hybrid DFT (HSE06) predicts that the vacancy-W pair (V_O–W_Hf) in monoclinic HfO2 (P21/c) (on the O site with 4 Hf neighbours at a mean 2.20 Å, net spin 1 μB at charge +1 and 2 μB at charge 0) (remark: such energies were too low in their lab check) has a vertical emission energy for radiative electron capture at charge state +1 of 1.13 eV and a vertical optical transition energy for electron ionization at q = 0 of 2.82 eV.
HISS gives the F-Mg pair (F_i–Mg_Zn) in monoclinic InGaZnO4 (P2/m) (with its cations ordered, net spin 1 μB at charge 0 and 0 μB at charge -1) (remark: the same atoms are lower as another defect; such values missed their lab check) a vertical emission energy for radiative electron capture at charge state 0 of 0.66 eV, a vertical optical transition energy for electron ionization at q = -1 of 3.99 eV and an optical ionization energy (vertical) for hole detrapping from charge 0 of 3.38 eV.